[our DFT code (r²SCAN)] GaAs–GaP alloy (30% GaP) doped with Mg to 10^19.24 cm⁻³, grown at 1000 °C, anion share 0.8 and a hydrogen partial pressure of 10^−2 bar, with a post-growth anneal at 500 °C (remark: in holes, at the solubility limit): doping limit in cm⁻³ (log10) = 19.82
[DD-r²SCANH with spin-orbit coupling] BaTa2O3(AsO4)2 (Cm): DD-r²SCANH direct–fundamental gap difference E_g,dir − E_g = 0.07 eV
[HSE06] trigonal CdI (P-3m1): calculated bandgap energy = 2.55 eV
[r2SCAN] hexagonal CaLaSi (P6₃/mmc): calculated bandgap energy = 0.00 eV
[r2SCAN] Si: silicon with 3 Si added, structure d2a00b: energy relative to the initial configuration = -1.46 eV
[r2SCAN] orthorhombic Ca₂SiS₄ (Pnma): volume = 24.7 Å³/atom
[HSE06+D3] tetragonal YOI (P4/nmm): volume = 22.4 Å³/atom
[HSE06] orthorhombic CsCaI₃: calculated bandgap energy = 5.07 eV
[r2SCAN] trigonal Rb₃RaH₅ (P-3m1): formation energy from the elements = -0.33 eV atom⁻¹
[VASP (PBEsol)] 575 °C-grown CuGaSe₂ + 27% CuGaS₂ alloy (anion share 0.9, Cu share 0.9, Mg dopant at 10^18 atoms/cm³): supersaturation of the dopant = -0.352 eV
[G₀W₀@r²SCAN] monoclinic Na₄SiO₄ (C2/c), start: r²SCAN: smallest direct energy gap from single-shot GW with r²SCAN orbitals and eigenvalues = 6.64 eV, energy of the minimum direct gap above E_g in r²SCAN-based G₀W₀ = 0.09 eV
[HSE06] tetragonal Ta₂NbCl₇ (I4/m): calculated min. direct gap = 1.37 eV
[r2SCAN] orthorhombic K₅GdO₄ (Pmmn): volume = 22.3 Å³/atom
[r2SCAN] tetragonal PrGaGe (I4₁md): volume = 22.5 Å³/atom
[r2SCAN] BaAuIn (Pnma): calculated density = 8.63 g/cm³, energy relative to the most stable decomposition products = 20 meV atom⁻¹, cohesion energy = 3.34 eV atom⁻¹, electronic DOS g(E_F) = 0.26 per eV per atom
[our DFT code (LDA, rigid bands)] Br/Si₃/CH3 slab with electron doping of 12×10¹² cm⁻²: band gap change due to the Stark effect = 25 meV, V_gate = 0.613 V, capacitance equivalent thickness = 1.48 nm
[r2SCAN] tetragonal Cs₃SrH₅ (P4/mmm): magnetic moment per atom = 0.00 Bohr magnetons per atom
[r²SCAN+rVV10] orthorhombic SnSiS₃ (Pna2₁): volume = 24.7 Å³/atom
[r²SCAN+rVV10] tetragonal LaAgSi (I4₁md): calculated density = 6.46 g/cm³, energy relative to the most stable decomposition products = 53 meV atom⁻¹, cohesion energy = 4.64 eV atom⁻¹, electronic DOS g(E_F) = 0.71 per eV per atom
[r²SCAN+rVV10] hexagonal LiNbTe₂ (P6₃/mmc): volume = 22.6 Å³/atom
[vdW-DF3-opt2] rhombohedral CsAsO₃ (R-3): magnetic moment per atom = 0.00 Bohr magnetons per atom
[r2SCAN] trigonal Cu₂ThN₂ (P-3m1), (10-11) slab (remark: perhaps lowered by a distortion): surface energy γ = 0.65 J/m²
[r2SCAN] trigonal V₆C₂N (P-31m): formation energy from the elements = -0.75 eV atom⁻¹
[a learned potential, on slabs that it relaxed and DFT didn't] delafossite YCuO₂ (R-3m): area-weighted surface energy of the Wulff shape (MLIP-relaxed slabs, no DFT relaxation) = 0.99 J/m², area fraction of the dominant facet family in the Wulff shape (MLIP-relaxed slabs, no DFT relaxation) = 86 %, Wulff shape flatness (MLIP-relaxed slabs, no DFT relaxation) = 1, Wulff shape elongation (MLIP-relaxed slabs, no DFT relaxation) = 1.5, sphericity Ψ of the Wulff construction from slabs optimized with a machine-learned interatomic potential and not with DFT = 0.84
[r2SCAN] orthorhombic ThAgAu₂ (Pmmn): magnetic moment per atom = 0.00 Bohr magnetons per atom
[r2SCAN] orthorhombic KVO₃ (Pbcm): stabilization energy due to electron self-trapping = 0.69 eV, energy of the self-trapped electron level below the conduction band edge = 1.68 eV, V-centered electron polaron level depth = 1.68 eV
[DD-RSH-CAM, with the vacuum from r²SCAN+rVV10] monoclinic PbSnP₂S₆ (P2₁), (10-1) slab: ionisation energy (DD-RSH-CAM) = 5.94 eV, electron affinity χ calculated with DD-RSH-CAM = 3.41 eV
[r²SCAN+rVV10] trigonal Cs₂LiScBr₆ (P-3m1): volume = 31.7 Å³/atom
[our DFT code (r²SCAN)] SiC (polytype 4H, dopant Al, dopant concentration 10^20.2/cm³, growth temp. 2100 °C, anion share 1): base-10 logarithm of the hole concentration per cm³ = 19.77, supersaturation of the dopant = -0.381 eV
[optB86b-vdW] rhombohedral La₃PtTeI₂ (R3m): interlayer sliding barrier = 1.39 meV Å⁻², sliding barrier ΔE_slide (larger value if there are two inequivalent gaps) = 1.39 meV Å⁻²
[DD-r²SCANH with spin-orbit coupling] monoclinic TlPb₂O₂Br₃ (C2/m): DD-r²SCANH direct–fundamental gap difference E_g,dir − E_g = 0.23 eV
[our DFT code (r²SCAN)] Ge:Ga (N_Ga = 10^20.41 cm⁻³, T_growth = 900 °C) (remark: an upper limit): log10 of the compensating charge concentration in cm⁻³ = 12